Simulation summary

PET-OMAD-S (machine-learned potential) predicts that CsKTl2F6 in F-43m (remark: doubtful: the cell and its end members may not have kept one structure) has an energy of mixing from CsTlF3 and KTlF3 in the Fm-3m structure of 0.818 meV/atom.